According to r2SCAN-L, CrB-type ScSi [#63] (pressure: 7.5 GPa) has a density of states within about 0.2 eV of the Fermi level of 0.490 states/eV per atom and a mean Fermi velocity of 4.449 10⁵ m/s.

At the DFT-PBEsol level, RhIrCu₆ [#123] shows a shear modulus (Hill average) of 57.17 GPa, a Young's modulus (Hill average) of 157.0 GPa, an elastic constant C11 of 237.4 GPa, an elastic constant C12 of 191.0 GPa, an elastic constant C13 of 190.8 GPa and an elastic constant C33 of 237.5 GPa.

At the DFT (r2SCAN) level, CuMg₃Zn₂ [#38] shows a volume of 17.6 Å³ per atom.

At the r2SCAN+rVV10 level, InGeCrF6 [P3] (+1.5% uniaxial strain along [11-20]) (remark: doubtful; without LO-TO splitting) shows a top optical phonon of 573 cm⁻¹.